formula; space group; case; method; remark; result
Ta4CuAg3Al4; P2/m; -; HSEsol; -; "D(E) averaged from about 0.4 eV below to about 0.4 eV above E_F 0.387 states/eV per atom; energy relative to the composition-weighted average of TaCuAl and TaAgAl in their Imma forms 3.560 meV/atom"
CsCl-type RuSi; Pm-3m; -; GGA-PBEsol; -; "D(E) averaged from about 0.4 eV below to about 0.4 eV above E_F 0.162 states/eV per atom; polycrystalline shear modulus in the Voigt-Reuss-Hill approximation 124.6 GPa; E_VRH 325.4 GPa; c11 550.0 GPa; c12 144.4 GPa; c44 88.94 GPa"
ordered Sr2In0.5Ga2.5Si; Imm2; -; optB88-vdW; -; D(E) averaged from about 0.4 eV below to about 0.4 eV above E_F 0.390 states/eV per atom
Zr3P4; I-43d; -; HSE; -; D(E) averaged from about 0.4 eV below to about 0.4 eV above E_F 0.132 states/eV per atom
LaSn2Sb; P4/mmm; -; BLYP; -; D(E) averaged from about 0.4 eV below to about 0.4 eV above E_F 0.664 states/eV per atom
Sc6CuAuIn4; I4/mmm; -; LDA; -; D(E) averaged from about 0.4 eV below to about 0.4 eV above E_F 0.870 states/eV per atom
TaNb2Mo2Rh; I4mm; -; r2SCAN+SOC; -; "D(E) averaged from about 0.4 eV below to about 0.4 eV above E_F 0.648 states/eV per atom; energy relative to the composition-weighted average of Ta3Mo2Rh and Nb3Mo2Rh in their P4/mmm forms 1.223 meV/atom"
La6InAgZn4; I4/mmm; +1.2% uniaxial deformation along [001]; HSE12; -; D(E) averaged from about 0.4 eV below to about 0.4 eV above E_F 0.750 states/eV per atom
Sc3CoAl3Si2; P-62m; -; GGA-PBEsol; -; "D(E) averaged from about 0.4 eV below to about 0.4 eV above E_F 0.356 states/eV per atom; polycrystalline shear modulus in the Voigt-Reuss-Hill approximation 89.34 GPa; E_VRH 212.9 GPa; c11 217.2 GPa; c12 56.26 GPa; c13 70.47 GPa"
W3TaGeSi7; P4mm; -; HSE; -; D(E) averaged from about 0.4 eV below to about 0.4 eV above E_F 0.144 states/eV per atom
AgInSe2; C2/m; -; rVV10; -; D(E) averaged from about 0.4 eV below to about 0.4 eV above E_F 0.203 states/eV per atom
Nb6MoW5; Imm2; -; HSE; -; "D(E) averaged from about 0.4 eV below to about 0.4 eV above E_F 0.617 states/eV per atom; energy relative to the composition-weighted average of NbW and NbMo in their Fd-3m forms -0.434 meV/atom"
Fe2NiZnN; P4/mmm; -; r²SCAN; -; "D(E) averaged from about 0.4 eV below to about 0.4 eV above E_F 0.517 states/eV per atom; spin polarization near the Fermi level -57.44 %; maximum atom-resolved spin moment 2.466 Bohr magnetons"
Pt2Mg3In; Pn-3m; -; GGA-PBEsol; doubtful; "D(E) averaged from about 0.4 eV below to about 0.4 eV above E_F 0.391 states/eV per atom; energy relative to the composition-weighted average of PtIn2 and PtMg2 in their Fm-3m forms -22.48 meV/atom"
Nb3Mo; P4/mmm; -; r2SCAN+D3(BJ)-ATM+SOC; -; D(E) averaged from about 0.4 eV below to about 0.4 eV above E_F 1.088 states/eV per atom
PtCu2Al; P4/mmm; -; r²SCAN; -; D(E) averaged from about 0.4 eV below to about 0.4 eV above E_F 0.344 states/eV per atom
Ta2NbV3Mn6; Cmmm; under biaxial strain of +3% in the (010) plane, other dimensions fixed; r2SCAN+SOC; -; D(E) averaged from about 0.4 eV below to about 0.4 eV above E_F 0.383 states/eV per atom
AuNi5; Cmmm; -; PBEsol+SOC; -; "D(E) averaged from about 0.4 eV below to about 0.4 eV above E_F 1.538 states/eV per atom; maximum atom-resolved spin moment 0.563 Bohr magnetons; largest orbital moment magnitude on any atom 0.041 Bohr magnetons"
ordered In0.5Al0.5BSb2; Pmm2; -; r²SCAN; -; "D(E) averaged from about 0.4 eV below to about 0.4 eV above E_F 0.072 states/eV per atom; largest normal-mode wavenumber at the simulation cell's Brillouin-zone center 510.1 cm⁻¹"
Ti4AgZn; P4/mmm; -; HSE03; -; D(E) averaged from about 0.4 eV below to about 0.4 eV above E_F 0.533 states/eV per atom
Fe3Co2; Fmmm; -; PBEsol+SOC; -; "D(E) averaged from about 0.4 eV below to about 0.4 eV above E_F 0.946 states/eV per atom; maximum atom-resolved spin moment 2.539 Bohr magnetons; largest orbital moment magnitude on any atom 0.070 Bohr magnetons"
CoSn2; Fm-3m; -; LAK; -; D(E) averaged from about 0.4 eV below to about 0.4 eV above E_F 0.613 states/eV per atom
Cr4Ni; Fmmm; -; HSEsol; -; D(E) averaged from about 0.4 eV below to about 0.4 eV above E_F 0.570 states/eV per atom
Ti3RuRh2; P4/mmm; -; vdW-DF-C09; -; D(E) averaged from about 0.4 eV below to about 0.4 eV above E_F 1.111 states/eV per atom